Computed values

MgGeP2O8 (No. 12) by r2SCAN => D_calc 3.796 g/cc, mean nearest-neighbour distance 1.591 Å, cell parameter a 7.676 Å, unit cell dimension b 5.141 Å, c lattice constant 6.362 Å, conventional unit cell angle β 91.10 deg
BiSc6SbPS3 (No. 5) by SCAN => density of states within about 0.4 eV of the Fermi energy 0.414 states/eV per atom
ZrNbC (No. 156) by PBEsol => lowest q = 0 optical phonon frequency ν_opt (minus sign if imaginary) 156.8 cm-1
cubic SnRuMn2 (No. 216), -1.5% equibiaxial strain in (111) by HSE06 => density of states within about 0.2 eV of the Fermi energy 0.271 states/eV per atom, spin polarization near EF 52.21 %, largest atomic spin magnetic moment 4.192 μB, ΔE vs. the undeformed cell 7.015 meV atom⁻¹, average in-plane stress (σxx + σyy)/2 (tensile > 0) -4.826 GPa